{"formula": "Hf5TeSe7", "sg": "Cm", "xc": "r²SCAN", "density of states within about 0.4 eV of the Fermi level [states/eV per atom]": 0.385, "energy of mixing from Hf5Te8 and Hf5Se8 in the C2/m structure [meV/atom]": 10.16}
{"formula": "HfZr2Se2Te4", "sg": "Cm", "case": "sheet, N = 2 layers", "xc": "GAM", "density of states within about 0.2 eV of the Fermi level [states/eV per atom]": 0.220}
{"formula": "Fr4ClBr3", "sg": "Pm-3m", "xc": "DD-r2SCANH", "calculated widest gap near the Fermi level [eV]": 6.948, "calculated gap between filled and empty levels [eV]": 6.948}
{"formula": "HfWS4", "sg": "P2_1", "case": "(100)-oriented surface, film thickness 16.9 Å", "xc": "PBEsol", "calculated band gap [eV]": 0.00}
{"formula": "BaScAs", "sg": "P4/nmm", "case": "(101)-oriented surface, film thickness 15.9 Å", "xc": "optB88-vdW", "density of states within about 0.2 eV of the Fermi level [states/eV per atom]": 1.098}
{"formula": "V3W2Mo3", "sg": "Immm", "xc": "AM05", "density of states within about 0.2 eV of the Fermi level [states/eV per atom]": 0.547}
{"formula": "In2ZrF6", "sg": "C2/m", "case": "(010)-oriented surface, film thickness 7.7 Å", "xc": "HSE06", "ionization energy [eV]": 7.27}
{"formula": "Hf3Te2", "sg": "I4/mmm", "xc": "LDA", "density of states within about 0.4 eV of the Fermi level [states/eV per atom]": 0.615}
{"formula": "Pt4CuSn", "sg": "C2/m", "case": "(100)-oriented surface, film thickness 4.4 Å", "xc": "PBEsol", "calculated band gap [eV]": 0.00}
{"formula": "YCoGa", "sg": "P-62m", "case": "(10-10) surface, 6.0 Å film", "xc": "HSE06", "density of states within about 0.2 eV of the Fermi level [states/eV per atom]": 0.333}
{"formula": "Zr5Ru6Al", "sg": "C2/m", "case": "Zr-site Ta (site 3 of 3), 1 in every 10 substituted", "xc": "r²SCAN", "lattice constant a [Å]": 7.867, "lattice constant b [Å]": 13.63, "lattice constant c [Å]": 4.533, "mean distance from the doped site to its 8 nearest neighbours [Å]": 2.738, "change in volume per atom [%]": -0.825}
{"formula": "PdAl2", "sg": "Fm-3m", "case": "Sb substituting for Pd, 1 in 16", "xc": "OFR2", "remark": "doubtful", "density of states within about 0.4 eV of the Fermi level [states/eV per atom]": 0.348}